Simulation summary

compound & case & method & remark & result \\
\hline
fluorine at the Σ27 (115)[1-10] symmetric tilt boundary in face-centered cubic copper & areal solute density 1/1.00 nm⁻² & DFT (r2SCAN) & only its sign was checked against measurements & solute-induced change in the work of separation per solute atom in the Rice-Wang model, lowest-energy site on either fracture surface (negative = embrittling) -2.45 eV; ΔW_sep per unit area with the solute on its preferred fracture surface, at the most stable site -0.39 J/m^2 \\
Mg substituting for Mo at the coincidence interface of tetragonal MoSi2(110) with Ti-terminated TiN(111) & one solute atom per 0.71 nm², matched at 4:9 surface cells, rotated by 0.1°, TiN strained by 0.9% and 0.6% & DFT (r2SCAN) & this method missed its lab check; an idealized interface, with no sites tried inside the TiN; the conductor would break within itself first & Rice-Wang change in cleavage work per impurity atom (negative when embrittling), impurity left on the TiN side of the cleaved interface -0.82 eV; ΔW_sep (solute on the TiN fracture surface) -0.19 J/m^2 \\
Cu substituting for Al at the coincidence interface of NiAl(110) with N-terminated wurtzite AlN(000-1) & one solute atom per 0.93 nm², matched at 8:11 surface cells, rotated by 12.4°, AlN strained by 3.7% and -2.7% & RPBE & the same calculation in r2SCAN missed its lab check; an idealized interface, with no sites tried inside the AlN; the conductor would break within itself first & Rice-Wang change in cleavage work per impurity atom (negative when embrittling), impurity left on the NiAl side of the cleaved interface -0.22 eV \\
Cl substituting for N at the (11-21) twin boundary in WC-type TaN & one solute atom per 0.66 nm² & DFT-PBEsol & not checked against measurements & Rice-Wang change in work of separation per solute atom, solute left in its as-cleaved position (negative if embrittling) -3.56 eV \\
Ge on an Al site at the Σ5 (310)[001] symmetric tilt grain boundary of θ-phase CuAl2 & areal solute density 1/0.91 nm⁻² & RPBE & not checked against measurements & Rice-Wang change in work of separation per solute atom, solute left in its as-cleaved position (negative if embrittling) -0.28 eV \\
Mn substituting for Mo at the coincidence interface of tetragonal MoSi2(110) with Ti(0001) & A = 0.71 nm² per solute, coincidence lattice of 4:9 surface meshes, azimuthal rotation 0.1°, Ti strained by 2.8% and 2.5% & DFT-PBEsol & the same calculation in r2SCAN missed its lab check; an idealized interface, with no sites tried inside the Ti; the conductor would break within itself first & change in Griffith work of interfacial separation per solute atom (Rice-Wang, negative if embrittling), solute on the titanium fracture surface 2.85 eV \\
Zn at the Ru(0001)/TiN(001) coincidence interface & solute coverage 1 atom per 1.01 nm², 16:11 coincidence cell, 4.3° rotation, TiN strained 3.1% and -0.2% & DFT (r2SCAN) & this method missed its lab check; an idealized interface, with no sites tried inside the TiN & Rice-Wang change in cleavage work per impurity atom (negative when embrittling), impurity left on the TiN side of the cleaved interface 1.79 eV; ΔW_sep (solute on the TiN fracture surface) 0.28 J/m^2 \\
Mg impurity at the Σ5 (310)[001] symmetric tilt grain boundary in face-centered cubic Ir & areal solute density 1/0.94 nm⁻² & RPBE & only its sign in r2SCAN was checked against measurements & solute-induced change in the work of separation per solute atom in the Rice-Wang model, lowest-energy site on either fracture surface (negative = embrittling) -0.73 eV \\
Ti substituting for Ni at the coincidence interface of NiAl(110) with bcc Ta(110) & one solute atom per 0.70 nm², matched at 2:3 surface cells, rotated by 0°, Ta strained by 0.1% and 0.1% & DFT-PBEsol & the same calculation in r2SCAN missed its lab check; an idealized interface, with no sites tried inside the Ta; the conductor would break within itself first & Rice-Wang change in cleavage work per impurity atom (negative when embrittling), impurity left on the NiAl side of the cleaved interface 0.18 eV \\
Sb at the (10-11)[1-210] symmetric tilt grain boundary in hcp Ru & one solute atom per 0.66 nm² & RPBE & only its sign in r2SCAN was checked against measurements & solute-induced change in the work of separation per solute atom in the Rice-Wang model, lowest-energy site on either fracture surface (negative = embrittling) -2.83 eV \\
Mn substituting on the Co sublattice at the symmetric Σ9 (221)[1-10] tilt grain boundary in C1 (fluorite) CoSi2 & areal solute density 1/1.27 nm⁻² & RPBE & not checked against measurements; a lower, rearranged form isn't counted; the fracture surfaces are metastable & solute-induced change in the work of separation per solute atom in the Rice-Wang model, lowest-energy site on either fracture surface (negative = embrittling) -0.50 eV \\
Sb substituting for Si at the coincidence interface of tetragonal MoSi2(110) with Ta-terminated WC-type TaN(0001) & one solute atom per 0.71 nm², matched at 4:9 surface cells, rotated by 0.1°, TaN strained by 2.8% and 2.5% & DFT (r2SCAN) & this method missed its lab check; an idealized interface, with no sites tried inside the TaN; the host has moments that may be an artifact; the conductor would break within itself first & Rice-Wang change in cleavage work per impurity atom (negative when embrittling), impurity left on the MoSi2 side of the cleaved interface -2.30 eV; ΔW_sep (solute on the MoSi2 fracture surface) -0.52 J/m^2 \\
Al in bcc W at the Σ = 3 symmetric tilt boundary, GB plane (111), rotation axis [1-10] & areal solute density 1/0.70 nm⁻² & DFT-PBEsol & only its sign in r2SCAN was checked against measurements & Rice-Wang change in work of separation per solute atom, solute left in its as-cleaved position (negative if embrittling) -1.08 eV \\
Ar at the coincidence interface of Cu(111) with β-Si3N4(0001) & one solute atom per 0.50 nm², matched at 9:1 surface cells, rotated by 0°, Si3N4 strained by -0.3% and -0.3% & RPBE & the same calculation in r2SCAN missed its lab check; an idealized interface, with no sites tried inside the Si3N4; the conductor would break within itself first; the fracture surfaces are metastable; includes a transfer of charge that parted faces wouldn't have & Rice-Wang change in cleavage work per impurity atom (negative when embrittling), impurity left on the Si3N4 side of the cleaved interface -3.63 eV \\
substitutional Mn at the Ru site of the Σ5 (210)[001] symmetric tilt grain boundary in CsCl-type RuAl & areal solute density 1/1.19 nm⁻² & DFT (r2SCAN) & not checked against measurements; the host has moments that may be an artifact & solute-induced change in the work of separation per solute atom in the Rice-Wang model, lowest-energy site on either fracture surface (negative = embrittling) -0.40 eV; ΔW_sep per unit area with the solute on its preferred fracture surface, at the most stable site -0.05 J/m^2; energy to transfer the solute from a substitutional site in bulk RuAl to its most stable site on either fracture surface -1.02 eV \\
NiAl (CsCl prototype), Σ5 (310)[001] symmetric tilt grain boundary, interstitial O & areal solute density 1/0.78 nm⁻² & DFT-PBEsol & not checked against measurements & solute-induced change in the work of separation per solute atom in the Rice-Wang model, lowest-energy site on either fracture surface (negative = embrittling) -1.60 eV \\
Ru substituted for Mo at the coincidence heterointerface between (110)-oriented tetragonal MoSi2 and (0001)-oriented β-Si3N4 & solute coverage 1 atom per 0.53 nm², 3:1 coincidence cell, 29.9° rotation, Si3N4 strained 3.1% and 2.8% & RPBE & the same calculation in r2SCAN missed its lab check; an idealized interface, with no sites tried inside the Si3N4; the fracture surfaces are metastable; includes a transfer of charge that parted faces wouldn't have & Rice-Wang change in cleavage work per impurity atom (negative when embrittling), impurity left on the Si3N4 side of the cleaved interface 5.05 eV \\
B interstitial at the Al-terminated θ-CuAl2(001)–N-terminated WC-type TaN(0001) coincidence interphase boundary & solute coverage 1 atom per 1.08 nm², 3:15 coincidence cell, 15° rotation, TaN strained 0.1% and -3.7% & DFT-PBEsol & the same calculation in r2SCAN missed its lab check; an idealized interface, with no sites tried inside the TaN; may depend strongly on the coverage; the conductor would break within itself first; the fracture surfaces are metastable & Rice-Wang change in cleavage work per impurity atom (negative when embrittling), impurity left on the TaN side of the cleaved interface -2.30 eV \\
O impurity at the Σ5 (210)[001] symmetric tilt grain boundary in face-centered cubic Al & areal solute density 1/0.89 nm⁻² & DFT (r2SCAN) & only its sign was checked against measurements & solute-induced change in the work of separation per solute atom in the Rice-Wang model, lowest-energy site on either fracture surface (negative = embrittling) -0.32 eV; ΔW_sep per unit area with the solute on its preferred fracture surface, at the most stable site -0.06 J/m^2 \\
Hf at the Cu/SiO2 coincidence phase boundary, (111) plane of Cu against the O-terminated (0001) plane of α-quartz SiO2 & solute coverage 1 atom per 0.66 nm², 4:1 coincidence cell, 0° rotation, SiO2 strained 2.8% and 2.8% & RPBE & the same calculation in r2SCAN missed its lab check; an idealized interface, with no sites tried inside the SiO2; may depend strongly on the coverage; the conductor would break within itself first; the bare oxygen-rich face may have a lower form & change in Griffith work of interfacial separation per solute atom (Rice-Wang, negative if embrittling), solute on the copper fracture surface 3.28 eV \\
Br segregated at the Σ9 (114)[1-10] symmetric tilt grain boundary in bcc Mo & areal solute density 1/0.84 nm⁻² & RPBE & only its sign in r2SCAN was checked against measurements & Rice-Wang change in work of separation per solute atom, solute left in its as-cleaved position (negative if embrittling) -3.90 eV \\
Ag at the coincidence interface of Rh(111) with Ti-terminated TiN(111) & one solute atom per 1.00 nm², matched at 16:13 surface cells, rotated by 13.9°, TiN strained by -0.4% and -0.4% & DFT-PBEsol & the same calculation in r2SCAN missed its lab check; an idealized interface, with no sites tried inside the TiN; the conductor would break within itself first & Rice-Wang change in cleavage work per impurity atom (negative when embrittling), impurity left on the TiN side of the cleaved interface -0.95 eV \\
N at the coincidence interface of Cu(001) with TiN(001) & one solute atom per 0.83 nm², matched at 13:9 surface cells, rotated by 33.7°, TiN strained by 1.5% and 1.5% & RPBE & the same calculation in r2SCAN missed its lab check; an idealized interface, with no sites tried inside the TiN & Rice-Wang change in cleavage work per impurity atom (negative when embrittling), impurity left on the TiN side of the cleaved interface 0.30 eV \\
Mo substitution for Si at the (114)[1-10] symmetric tilt GB in C11b-type WSi2 & areal solute density 1/0.82 nm⁻² & DFT (r2SCAN) & not checked against measurements; the fracture surfaces are metastable & Rice-Wang change in work of separation per solute atom, solute left in its as-cleaved position (negative if embrittling) 0.73 eV; change in work of separation per unit area (solute left in its as-cleaved position) 0.14 J/m^2; solute segregation energy to the free surface of WSi2, substitutional bulk reference, no migration to another surface site after cleavage (negative favours segregation) -2.47 eV \\
substitutional P on Al sites at the RuAl(110)/TiN(111) interface (N-terminated TiN) & solute coverage 1 atom per 1.64 nm², 13:21 coincidence cell, 11.3° rotation, TiN strained 1.7% and -1.2% & RPBE & the same calculation in r2SCAN missed its lab check; an idealized interface, with no sites tried inside the TiN & Rice-Wang change in cleavage work per impurity atom (negative when embrittling), impurity left on the RuAl side of the cleaved interface -0.65 eV \\
Mn substituting for Co at the coincidence interface of Si-terminated CoSi2(111) with Si-terminated 3C-SiC(111) & one solute atom per 1.10 nm², matched at 9:13 surface cells, rotated by 13.9°, SiC strained by 1.5% and 1.5% & DFT (r2SCAN) & this method missed its lab check; an idealized interface, with no sites tried inside the SiC; includes a transfer of charge that parted faces wouldn't have & Rice-Wang change in cleavage work per impurity atom (negative when embrittling), impurity left on the SiC side of the cleaved interface 0.48 eV; ΔW_sep (solute on the SiC fracture surface) 0.07 J/m^2 \\
niobium atom replacing rhodium at the Σ3 [1-10](112) symmetric tilt grain boundary in RhAl of CsCl type & areal solute density 1/0.87 nm⁻² & RPBE & not checked against measurements & solute-induced change in the work of separation per solute atom in the Rice-Wang model, lowest-energy site on either fracture surface (negative = embrittling) 0.33 eV \\
Mo_Al substitutional defect at the Σ3 (112)[1-10] symmetric tilt GB in Al3Sc (L1_2) & areal solute density 1/1.64 nm⁻² & RPBE & not checked against measurements; the cut leaves faces that lie above the crystal's plain ones & solute-induced change in the work of separation per solute atom in the Rice-Wang model, lowest-energy site on either fracture surface (negative = embrittling) 0.37 eV \\
Zr at the Mo(110)/Ru(0001) coincidence interface & A = 1.05 nm² per solute, coincidence lattice of 15:16 surface meshes, azimuthal rotation 24.7°, Ru strained by 3% and 0.9% & DFT-PBEsol & the same calculation in r2SCAN missed its lab check; an idealized interface, with no sites tried inside the Ru & change in Griffith work of interfacial separation per solute atom (Rice-Wang, negative if embrittling), solute on the molybdenum fracture surface -0.65 eV \\
S substituting for Ir at the coincidence interface of IrAl(110) with O-terminated α-quartz SiO2(0001) & one solute atom per 1.27 nm², matched at 10:6 surface cells, rotated by 0°, SiO2 strained by 1.4% and -0.6% & DFT (r2SCAN) & this method missed its lab check; an idealized interface, with no sites tried inside the SiO2; the partner has distorted; the host has moments that may be an artifact; the fracture surfaces are metastable; the conductor would break within itself first; the bare oxygen-rich face may have a lower form & Rice-Wang change in cleavage work per impurity atom (negative when embrittling), impurity left on the IrAl side of the cleaved interface -1.83 eV; ΔW_sep (solute on the IrAl fracture surface) -0.23 J/m^2 \\
substitutional Mo at the Al site of the Σ5 (310)[001] symmetric tilt grain boundary in CsCl-type IrAl & areal solute density 1/0.85 nm⁻² & DFT (r2SCAN) & not checked against measurements & Rice-Wang change in work of separation per solute atom, solute left in its as-cleaved position (negative if embrittling) 0.96 eV; change in work of separation per unit area (solute left in its as-cleaved position) 0.18 J/m^2; solute segregation energy to the free surface of IrAl, substitutional bulk reference, no migration to another surface site after cleavage (negative favours segregation) -0.88 eV \\
W substituted for Si at the (211) twin boundary of C11b-type MoSi2 & areal solute density 1/0.85 nm⁻² & DFT-PBEsol & not checked against measurements & solute-induced change in the work of separation per solute atom in the Rice-Wang model, lowest-energy site on either fracture surface (negative = embrittling) 0.44 eV \\